a-HfO2 with 6.7 F/nm², reaction HfI2* + F* + SiI4(g) → HfI3* + SiFI3(g) at a top Hf atom (originally bonded to 5 F and 1 O), 1.19 nm² cell
functional: HSE06-D3(BJ)//r2SCAN+rVV10
remark: not checked against measurements; a state may be metastable; one patch of a glass that a learned potential made; the surface is metastable, as it has a lower form
energy change on ligand uptake: -0.21 eV

the reaction SiClF2* → SiF2* + Cl* on Si-terminated MnP-type RhSi(011) (axes b < a < c)
functional: RPBE//rev-vdW-DF2
remark: not checked against measurements
ΔE of reaction with adsorbates at infinite separation: -0.52 eV